Relaxed structures from a DFT study of these cases:
- a regular As-As bond with added H and F near the interface of Al2O3 on As-terminated In0.5Ga0.5As(001)
- a regular As-As bond near the interface of Al2O3 on As-terminated In0.5Ga0.5As(001)

They can include metastable forms and reference structures, such as a clean host or a free molecule. Learned potentials proposed many of the starting structures, and made any amorphous part.

A periodic cell (Al58As56FGa24H5In24O81, charge -2), relaxed in r2SCAN:
249
Lattice="11.849 0 0 0 11.7451 0 -0.5169 -0.4714 31.2563" pbc="T T T"
As 3.944 4.699 0.06
As 0.984 0.6 0.292
As 8.182 7.624 0.312
As 8.781 1.659 0.407
As 10.626 4.716 0.442
H 5.228 5.417 0.416
As 0.617 6.4 0.522
As 3.565 9.347 0.622
As 9.724 9.526 0.69
In 6.347 2.557 1.184
In 5.881 8.65 1.537
In 11.672 2.562 1.561
Ga 2.821 11.48 1.636
Ga 2.621 5.643 1.836
Ga 9.051 5.804 1.939
In 11.812 8.517 1.912
Ga 8.84 11.542 1.896
As 4.379 1.334 2.872
As 7.449 4.194 3.041
As 4.238 7.101 3.142
As 1.448 3.99 3.234
As 1.524 10.066 3.308
As 7.351 10.061 3.258
As 10.25 1.229 3.39
As 10.221 7.199 3.541
Ga 3.006 2.663 4.538
Ga 8.77 2.746 4.628
In 5.797 5.57 4.572
In 5.718 11.611 4.582
Ga 2.906 8.555 4.662
In -0.039 5.525 4.751
Ga 8.719 8.636 4.79
In -0.062 11.474 4.825
As 1.614 1.251 6.141
As 7.371 1.268 6.105
As 4.244 4.135 6.134
As 7.339 7.082 6.138
As 4.211 10.095 6.139
As 10.098 4.169 6.199
As 1.522 7.102 6.156
As 10.108 10.06 6.254
In -0.076 2.684 7.553
In 5.817 2.7 7.629
Ga 2.867 5.625 7.565
Ga 8.741 5.679 7.615
In -0.115 8.542 7.631
In 5.788 8.602 7.582
Ga 2.873 11.528 7.646
Ga 8.73 11.574 7.595
As 10.126 1.265 9.05
As 4.191 7.112 9.049
As 1.472 4.2 9.052
As 7.378 4.216 9.112
As 10.09 7.13 9.131
As 1.467 10.056 9.104
As 7.371 10.093 9.068
As 4.215 1.263 9.152
Ga 8.781 2.739 10.502
Ga 2.823 2.773 10.536
In -0.164 5.609 10.536
Ga 2.828 8.546 10.516
Ga 8.714 8.65 10.545
In -0.167 11.532 10.532
In 5.748 5.68 10.561
In 5.818 11.532 10.594
As 1.396 1.343 11.963
As 7.425 1.325 12.023
As 10.108 4.141 12.05
As 1.428 7.09 11.995
As 7.325 7.181 12.022
As 4.209 9.996 11.987
As 10.056 10.125 12.046
As 4.15 4.236 12.084
Ga 2.795 -0.196 13.246
Ga 8.68 5.65 13.382
In -0.195 8.567 13.397
Ga 8.762 -0.082 13.541
In 5.838 2.799 13.491
Ga 2.724 5.665 13.549
In -0.147 2.724 13.599
In 5.77 8.607 13.6
As 4.183 1.187 14.704
As 1.343 10.223 14.689
As 10.057 7.043 14.823
As 7.334 4.354 15.016
As 4.012 7.177 15.035
As 7.422 10.194 14.982
As 10.14 1.318 15.198
As 1.419 4.156 15.162
Ga 2.701 8.941 16.233
Ga 2.896 2.442 16.344
Ga 8.919 8.66 16.281
In 5.586 -0.224 16.387
Ga 8.692 2.922 16.499
In 5.535 5.633 16.535
In 11.546 5.689 16.5
In -0.104 11.392 16.555
H 5.924 8.784 17.065
As 6.902 7.709 17.477
As 0.737 7.91 17.48
H 8.337 0.352 17.752
As 7.237 1.395 17.766
As 4.543 3.502 17.756
As 2.062 0.549 17.897
As 10.658 9.401 17.93
As 3.727 10.42 17.942
As 9.949 4.503 18.263
H 1.147 7.696 18.923
Al 2.967 3.984 19.427
O 9.477 -0.246 19.616
O 1.36 4.684 19.727
Al -0.174 3.704 19.843
O -0.067 1.865 19.869
O 6.844 5.918 19.852
Al 6.871 7.875 19.917
Al 8.602 5.734 20.026
O 6.79 9.675 20.07
Al 7.359 1.794 20.204
Al 1.481 0.976 20.363
Al 10.246 1.06 20.386
O 3.787 5.254 20.449
O 8.703 7.528 20.415
Al 8.226 10.686 20.449
O 4.404 0.403 20.466
O 9.035 2.376 20.48
O 2.682 2.506 20.511
F 0.988 10.854 20.462
O 6 2.82 20.743
Al 5.555 10.896 20.695
O 7.057 0.2 20.945
Al 4.379 2.033 20.854
Al 5.422 5.796 20.88
Al 2.086 5.937 21.001
O 5.383 7.574 21.058
O 2.553 7.632 21.334
O 11.17 3.801 21.546
O 8.746 4.959 21.629
O 0.37 6.341 21.658
Al 9.757 8.306 21.695
O 11.433 8.939 21.803
O 8.984 9.919 21.841
Al 9.336 3.294 22.037
Al 4.055 8.381 22.002
O 4.691 10.083 22.048
O 1.056 0.711 22.137
O 10.346 0.714 22.143
Al 0.972 7.936 22.334
Al 0.621 10.621 22.279
O 6.2 5.172 22.392
O 4.317 2.796 22.522
Al 6.131 3.377 22.493
O 2.183 5.007 22.514
O 7.751 2.593 22.663
Al 0.312 4.827 22.687
O 1.869 9.537 22.933
Al 2.749 3.467 22.991
Al 7.904 5.889 22.954
O 9.178 7.216 23.002
Al -0.203 1.759 23.055
Al 9.633 10.957 23.144
O 1.069 3.065 23.398
O 10.165 2.922 23.626
Al 4.721 11.075 23.602
O 4.022 7.782 23.701
O 5.828 0.85 23.753
O 11.287 10.731 23.75
O 8.412 0.114 24.045
Al 7.409 1.572 24.086
O 1.134 7.486 24.059
O 3.491 0.638 24.164
O 6.074 3.228 24.332
O 11.396 5.246 24.293
O 7.006 7.025 24.258
O 8.309 4.839 24.396
O 6.061 10.114 24.374
Al 2.477 8.708 24.529
O 8.936 9.492 24.486
Al 4.617 2.018 24.555
Al 8.697 7.779 24.637
O 0.185 1.317 24.742
O 3.212 3.379 24.738
Al 9.991 4.223 24.837
Al 5.3 7.216 24.78
O 3.687 10.065 24.827
Al 7.647 10.526 24.972
Al 6.662 4.683 25.171
Al -0.172 -0.262 25.294
Al 1.425 2.481 25.267
O 5.059 5.523 25.328
Al 0.694 6.267 25.257
Al 2.944 -0.204 25.69
O 7.758 1.683 25.916
Al 3.53 4.732 25.906
O 2.329 5.947 25.882
O 1.299 10.784 25.906
O 9.423 7.102 26.016
Al 5.249 9.915 25.993
O 2.393 1.385 26.323
O 0.801 3.679 26.311
O 5.261 8.157 26.277
O 2.184 8.509 26.3
O 10.353 0.207 26.42
O 4.898 2.084 26.358
O 9.799 3.479 26.423
Al 9.415 1.724 26.634
O 7.033 10.293 26.601
O 6.802 4.13 26.811
O 0.188 6.864 26.832
O 4.355 11.19 26.866
Al 6.489 2.377 26.988
O 11.072 9.363 27.227
Al 10.492 7.667 27.253
Al 1.077 9.632 27.334
Al 2.029 7.053 27.449
O 3.323 3.949 27.509
Al 3.375 2.133 27.596
Al 10.587 10.947 27.936
Al 1.026 3.743 28.023
Al 5.143 7.687 28.012
O 3.749 6.615 28.141
Al 9.622 3.783 28.297
Al 7.628 10.102 28.266
O 9.266 2.025 28.375
Al 6.695 4.938 28.383
O 6.534 6.676 28.412
O 8.346 8.555 28.439
O 0.421 11.212 28.361
Al 4.687 -0.427 28.642
O 1.542 5.468 28.643
O 1.704 8.526 28.649
O 8.99 11.213 28.601
O 1.743 2.196 28.673
O 6.788 2.162 28.703
O 11.267 4.188 28.714
O 4.656 9.227 28.737
O 8.415 5.005 28.768
O 10.297 6.858 28.846
O 4.349 1.414 28.893
Al 3.513 5.06 29.019
O 6.482 11.268 29.015
Al 8.392 6.933 29.119
O 5.285 4.264 29.152
O 2.924 11.087 29.18
Al 7.954 0.867 29.31
Al 1.496 0.504 29.391
Al -0.166 5.816 29.383
Al 3.022 9.325 29.569
Al 5.361 2.561 29.843
H 9.542 9.39 30.517

A periodic cell (Al58As56FGa24H5In24O81, charge +1, net moment 1 μB), relaxed in r2SCAN:
249
Lattice="11.849 0 0 0 11.7451 0 -0.5169 -0.4714 31.2563" pbc="T T T"
As 0.903 0.732 0.222
As 7.974 2.099 0.234
As 4.142 4.723 0.195
As 8.147 7.719 0.268
As 10.645 4.864 0.396
H 5.231 5.768 0.387
As 0.668 6.525 0.457
As 9.593 9.71 0.628
As 3.964 9.906 0.64
In 11.798 2.788 1.539
In 5.747 2.983 1.638
Ga 8.536 0.037 1.719
In 5.975 8.649 1.669
Ga 2.606 11.667 1.718
Ga 2.588 5.707 1.848
Ga 9.029 5.953 1.88
In 11.675 8.621 1.851
As 4.14 1.407 3.039
As 10.083 1.428 3.079
As 7.389 4.454 3.08
As 4.114 7.26 3.089
As 1.4 10.144 3.246
As 7.312 10.237 3.25
As 1.409 4.143 3.279
As 10.152 7.323 3.513
Ga 8.689 2.874 4.55
In 5.656 -0.038 4.637
In 5.72 5.798 4.611
In 11.599 11.666 4.616
Ga 2.857 2.802 4.678
Ga 2.802 8.704 4.658
In 11.725 5.677 4.762
Ga 8.695 8.804 4.777
As 7.321 1.42 6.042
As 1.427 1.338 6.075
As 4.181 4.302 6.11
As 10.015 4.268 6.122
As 1.455 7.24 6.123
As 7.284 7.28 6.107
As 4.108 10.209 6.11
As 10.074 10.241 6.18
In 11.671 2.809 7.544
Ga 2.743 -0.098 7.599
Ga 8.669 -0.034 7.551
In 5.765 2.845 7.596
Ga 2.798 5.773 7.555
Ga 8.66 5.791 7.556
In 5.707 8.749 7.58
In 11.675 8.705 7.593
As 4.129 1.385 9.037
As 10.052 1.377 9.006
As 1.398 4.33 8.976
As 4.133 7.238 9.005
As 10.024 7.252 9.025
As 7.307 10.238 8.998
As 7.321 4.346 9.056
As 1.395 10.184 9.069
In 5.733 -0.078 10.521
In 11.607 -0.095 10.511
Ga 2.761 2.899 10.457
Ga 8.719 2.856 10.456
In 11.614 5.738 10.47
In 5.692 5.805 10.521
Ga 2.772 8.673 10.474
Ga 8.638 8.755 10.466
As 7.353 1.436 11.932
As 1.35 1.471 11.874
As 1.381 7.197 11.9
As 4.163 10.112 11.911
As 4.1 4.337 11.989
As 10.056 4.255 11.967
As 7.29 7.28 11.953
As 9.973 10.208 11.954
Ga 2.754 -0.063 13.162
Ga 8.634 5.737 13.338
In 11.571 8.635 13.294
In 5.8 2.92 13.418
Ga 8.674 0.004 13.451
In -0.188 2.845 13.519
Ga 2.682 5.77 13.458
In 5.732 8.711 13.523
As 1.238 10.338 14.504
As 4.161 1.309 14.604
As 10.028 7.117 14.759
As 3.974 7.285 14.922
As 7.358 10.279 14.908
As 10.066 1.414 15.048
As 7.29 4.438 14.963
As 1.374 4.293 15.058
Ga 2.628 9.072 16.012
Ga 2.882 2.624 16.204
Ga 8.887 8.777 16.166
In 5.549 -0.118 16.305
Ga 8.648 2.955 16.442
In -0.212 11.476 16.381
In 5.48 5.764 16.456
In 11.513 5.776 16.476
As 0.722 8.025 17.343
As 7.165 7.548 17.477
As 1.988 0.664 17.611
As 4.569 3.584 17.645
H 8.389 0.331 17.668
As 7.286 1.373 17.74
H 8.161 6.415 17.668
As 3.597 10.541 17.696
As 10.634 9.499 17.818
As 10.036 4.435 18.234
H 1.184 7.861 18.777
Al 3.074 3.912 19.424
O 9.56 11.441 19.74
O 1.453 4.6 19.75
O 6.887 5.791 19.837
O 0.029 1.869 19.882
Al -0.108 3.667 19.852
Al 6.952 7.769 19.946
Al 1.63 0.975 20.029
Al 8.65 5.643 19.954
O 6.901 9.548 20.071
Al 7.437 1.651 20.202
F 4.267 9.218 20.152
O 4.441 0.235 20.333
O 8.795 7.414 20.414
Al 10.404 0.984 20.46
O 9.122 2.266 20.504
O 2.803 2.391 20.459
Al 8.259 10.612 20.499
O 3.863 5.088 20.583
Al 5.452 10.601 20.629
O 6.051 2.684 20.739
Al 4.474 1.822 20.849
O 7.059 0.087 20.935
Al 5.514 5.672 20.931
Al 2.161 5.773 21.054
O 1.163 -0.189 21.218
O 5.606 7.408 21.209
O 2.649 7.435 21.414
O 11.192 3.761 21.578
O 8.791 4.898 21.591
O 0.393 6.331 21.594
Al 9.85 8.194 21.667
Al 4.182 8.376 21.838
O -0.299 8.844 21.828
O 9.098 9.812 21.863
Al 9.35 3.25 21.998
O 10.531 0.698 22.247
O 4.882 10.031 22.231
Al 0.67 10.355 22.336
O 6.282 5.027 22.436
Al 1.111 7.806 22.368
O 4.363 2.591 22.534
Al 6.176 3.238 22.486
O 1.985 4.703 22.521
Al 0.179 4.938 22.617
O 7.81 2.495 22.653
Al 2.733 3.203 22.926
Al 7.954 5.83 22.903
O 9.29 7.113 22.997
O 1.952 9.371 23.01
Al 9.742 10.788 23.189
Al 11.43 1.788 23.334
O 1.277 2.336 23.369
O 10.123 2.949 23.665
O 4.11 7.719 23.664
Al 4.876 10.964 23.689
O 5.937 0.745 23.801
O 11.422 10.685 23.793
O 8.536 -0.025 24.048
Al 7.537 1.424 24.025
O 1.242 7.281 24.082
O 3.585 0.483 24.199
O 6.106 3.143 24.338
O -0.389 5.127 24.316
O 7.092 6.962 24.254
O 8.344 4.799 24.372
Al 4.673 1.906 24.496
Al 2.634 8.54 24.527
O 9.082 9.375 24.544
O 6.202 10.014 24.492
Al 8.8 7.656 24.629
O 3.24 3.261 24.694
Al 5.377 7.179 24.741
Al 9.974 4.244 24.887
O 3.802 9.928 24.92
O -0.073 1.338 25.039
Al 6.681 4.658 25.072
Al 7.794 10.417 25.052
Al 1.5 2.299 25.278
O 5.095 5.474 25.27
Al 0.812 6.084 25.305
Al -0.143 -0.367 25.388
Al 3.043 -0.352 25.718
O 7.946 1.64 25.809
Al 3.622 4.597 25.841
O 2.451 5.838 25.95
O 1.356 10.695 25.947
O 9.558 6.923 25.981
Al 5.364 9.813 26.062
O 2.465 1.238 26.345
O 4.967 1.941 26.312
O 0.962 3.593 26.288
O 5.361 8.046 26.318
O 2.245 8.382 26.32
O 9.89 3.42 26.444
O 10.317 -0.045 26.497
Al 9.587 1.62 26.582
Al 6.599 2.329 26.736
O 6.838 4.095 26.727
O 7.172 10.227 26.687
O 0.298 6.666 26.916
O 4.452 11.082 26.936
Al 10.589 7.508 27.243
O 11.162 9.198 27.284
Al 1.15 9.493 27.333
O 3.522 3.818 27.475
Al 2.162 6.923 27.465
Al 3.529 1.999 27.563
Al 1.12 3.607 28.011
Al 5.24 7.562 28.034
Al 10.645 10.772 28.013
O 3.859 6.481 28.24
Al 9.719 3.671 28.278
Al 6.783 4.808 28.332
Al 7.721 9.989 28.345
O 9.424 1.89 28.361
O 6.938 2.002 28.407
O 6.626 6.542 28.435
O 8.433 8.436 28.438
O 0.486 11.073 28.402
O 1.881 2.096 28.666
O 11.368 4.064 28.711
O 1.699 5.264 28.704
O 1.797 8.392 28.686
Al 4.79 11.217 28.688
O 8.487 4.863 28.763
O 10.348 6.716 28.835
O 4.733 9.088 28.799
O 9.088 11.086 28.782
O 4.48 1.314 28.943
Al 3.643 4.854 28.977
Al 8.459 6.806 29.084
O 6.572 11.151 29.084
Al 8.051 0.802 29.199
O 5.453 4.07 29.218
O 3 11 29.206
Al -0.066 5.71 29.311
Al 1.567 0.421 29.353
Al 3.091 9.232 29.545
Al 5.72 2.334 29.684
H 9.5 9.406 30.453

A periodic cell (Al58As56FGa24H5In24O81), relaxed in r2SCAN:
249
Lattice="11.849 0 0 0 11.7451 0 -0.5169 -0.4714 31.2563" pbc="T T T"
As 0.931 0.731 0.225
As 7.954 2.09 0.242
As 4.14 4.695 0.199
As 8.11 7.722 0.262
As 10.637 4.81 0.398
H 5.245 5.717 0.413
As 0.66 6.477 0.503
As 3.472 9.346 0.636
As 9.591 9.684 0.649
In 11.793 2.739 1.57
In 5.788 8.702 1.564
Ga 2.644 11.454 1.608
Ga 8.517 -0.006 1.743
In 5.716 2.92 1.682
Ga 2.616 5.688 1.9
Ga 8.995 5.915 1.859
In 11.68 8.585 1.89
As 4.099 1.285 3.014
As 10.075 1.366 3.113
As 7.376 4.395 3.116
As 4.173 7.166 3.18
As 7.248 10.157 3.211
As 1.411 4.092 3.3
As 1.384 10.111 3.302
As 10.124 7.259 3.518
Ga 8.674 2.804 4.577
In 5.643 11.639 4.642
Ga 2.835 2.695 4.678
In 5.697 5.69 4.693
Ga 2.791 8.609 4.671
In 11.571 11.588 4.67
In 11.706 5.614 4.778
Ga 8.637 8.724 4.769
As 1.406 1.262 6.126
As 7.309 1.333 6.082
As 4.109 10.12 6.135
As 4.154 4.172 6.168
As 10.009 4.196 6.157
As 1.44 7.154 6.168
As 7.268 7.198 6.162
As 10.023 10.15 6.207
In 5.748 2.736 7.649
In 11.655 2.738 7.598
Ga 2.773 5.664 7.602
Ga 8.652 5.713 7.594
In 11.644 8.618 7.617
In 5.691 8.668 7.641
Ga 2.739 11.544 7.617
Ga 8.649 11.624 7.604
As 4.123 1.256 9.088
As 10.039 1.295 9.072
As 1.387 4.228 9.066
As 7.311 4.257 9.096
As 4.106 7.141 9.066
As 10.018 7.157 9.078
As 1.385 10.088 9.097
As 7.305 10.145 9.081
Ga 2.756 2.749 10.512
Ga 8.7 2.784 10.522
In 11.593 5.653 10.543
Ga 2.731 8.571 10.537
Ga 8.653 8.654 10.538
In 11.626 11.564 10.548
In 5.679 5.701 10.569
In 5.73 11.575 10.603
As 1.362 1.336 11.981
As 7.341 1.369 12.017
As 4.104 4.185 12.024
As 1.328 7.12 12.002
As 7.279 7.175 12.016
As 4.15 10.003 11.979
As 10.031 10.102 12.013
As 10.048 4.164 12.059
Ga 2.766 11.535 13.286
Ga 2.634 5.583 13.442
Ga 8.626 5.658 13.428
Ga 8.731 -0.083 13.453
In 11.577 8.579 13.489
In -0.187 2.735 13.604
In 5.78 2.826 13.551
In 5.713 8.598 13.584
As 4.083 1.248 14.76
As 1.336 10.212 14.758
As 3.984 7.004 14.888
As 9.921 7.085 14.908
As 7.381 10.227 14.885
As 10.108 1.243 15.112
As 1.352 4.217 15.133
As 7.324 4.344 15.098
Ga 2.607 8.645 16.103
In 5.698 -0.055 16.303
Ga 2.737 2.506 16.412
Ga 8.732 8.726 16.358
Ga 8.755 2.826 16.486
In 11.392 5.622 16.524
In 5.519 5.669 16.6
In -0.11 11.458 16.628
As 4.591 9.538 17.391
As 0.639 7.852 17.485
As 6.497 7.963 17.544
H 8.416 0.233 17.782
As 2.106 0.547 17.774
As 7.35 1.309 17.84
As 4.543 3.464 17.757
As 10.606 9.429 17.936
As 10.041 4.198 18.246
F 8.788 6.698 18.256
H 1.109 7.68 18.915
H 4.23 9.721 18.854
Al 3.017 3.962 19.444
O 9.635 -0.268 19.761
O 1.415 4.661 19.753
Al 8.599 5.836 19.762
O 6.807 5.96 19.818
Al -0.112 3.672 19.861
Al 6.873 7.899 19.97
Al 1.617 1.009 20.097
O 0.053 1.898 20.053
O 6.886 9.702 20.177
O 4.606 0.367 20.297
Al 7.504 1.763 20.283
Al 10.432 1.019 20.532
O 9.185 2.312 20.541
Al 8.356 10.664 20.543
O 2.765 2.486 20.632
O 3.815 5.187 20.555
O 8.621 7.562 20.604
Al 4.522 1.991 20.732
O 6.116 2.817 20.698
Al 5.715 10.921 20.812
Al 5.452 5.806 20.894
Al 2.125 5.859 21.037
O 7.213 0.198 21.086
O 5.404 7.581 21.115
O 1.235 -0.169 21.308
O 2.626 7.54 21.416
O 8.748 5.016 21.483
O 11.168 3.88 21.571
O 0.392 6.408 21.595
Al 9.83 8.265 21.734
O -0.306 8.909 21.891
O 9.125 9.894 21.93
Al 9.352 3.403 21.964
Al 4.102 8.368 22.056
O 4.735 10.085 22.076
O 10.548 0.699 22.306
Al 6.187 3.375 22.446
O 6.247 5.171 22.398
Al 1.078 7.854 22.417
Al 0.675 10.403 22.412
O 4.425 2.678 22.482
O 1.99 4.772 22.492
O 7.805 2.589 22.607
Al 0.188 5.007 22.618
Al 2.725 3.214 22.744
Al 7.976 5.945 22.836
O 9.378 7.147 23.058
O 1.964 9.388 23.058
Al 11.42 1.863 23.336
O 1.259 2.422 23.312
Al 9.767 10.867 23.255
O 10.102 3.017 23.638
Al 4.798 11.005 23.642
O 5.907 0.771 23.739
O 4.107 7.74 23.744
O 11.441 10.726 23.867
O 8.494 0.04 24.034
Al 7.498 1.505 23.989
O 3.552 0.542 24.143
O 1.246 7.286 24.112
O 7.113 7.09 24.204
O 6.133 3.18 24.294
O 8.335 4.88 24.325
O -0.39 5.167 24.31
Al 4.658 1.973 24.43
O 6.149 10.039 24.404
O 3.241 3.326 24.609
Al 2.593 8.565 24.594
O 9.069 9.441 24.562
Al 8.825 7.712 24.655
Al 5.424 7.212 24.782
Al 9.961 4.306 24.871
O 3.775 9.987 24.885
O -0.037 1.436 25.031
Al 7.738 10.465 24.989
Al 6.71 4.665 25.068
Al 1.536 2.42 25.209
O 5.142 5.505 25.255
Al 0.843 6.043 25.338
Al -0.11 -0.257 25.428
Al 3.032 -0.271 25.697
O 7.916 1.696 25.79
Al 3.637 4.638 25.805
O 2.515 5.925 25.951
O 9.558 6.963 26.008
Al 5.337 9.868 26.026
O 1.375 10.768 25.967
O 1.004 3.74 26.225
O 2.466 1.337 26.288
O 4.958 2.005 26.256
O 5.352 8.106 26.322
O 2.242 8.454 26.344
O 9.878 3.474 26.427
O 10.327 0.046 26.495
Al 9.546 1.682 26.587
O 7.125 10.278 26.626
Al 6.579 2.362 26.748
O 6.85 4.125 26.724
O 0.317 6.699 26.912
O 4.434 11.149 26.895
Al 10.616 7.547 27.253
O 11.16 9.252 27.281
Al 1.15 9.569 27.363
Al 3.52 2.06 27.538
O 3.527 3.876 27.45
Al 2.165 6.992 27.488
Al 1.127 3.683 27.973
Al 10.632 10.827 28.005
Al 5.231 7.634 28.055
Al 9.712 3.727 28.282
Al 6.781 4.863 28.326
O 3.858 6.546 28.262
Al 7.698 10.041 28.292
O 6.914 2.049 28.416
O 9.395 1.953 28.358
O 6.614 6.596 28.417
O 8.407 8.489 28.415
O 0.473 11.14 28.388
O 1.861 2.151 28.616
O 11.372 4.123 28.67
O 8.486 4.927 28.748
O 1.706 5.312 28.706
O 1.786 8.455 28.679
O 9.061 11.136 28.739
Al 4.765 11.249 28.661
O 4.722 9.178 28.78
O 4.467 1.366 28.906
O 10.362 6.775 28.851
Al 3.645 4.907 28.979
O 6.555 11.202 29.034
Al 8.456 6.87 29.098
Al 8.019 0.838 29.205
O 5.447 4.122 29.205
O 2.989 11.056 29.193
Al 1.561 0.477 29.355
Al -0.067 5.745 29.35
Al 3.079 9.289 29.591
Al 5.69 2.381 29.699
H 9.502 9.416 30.478
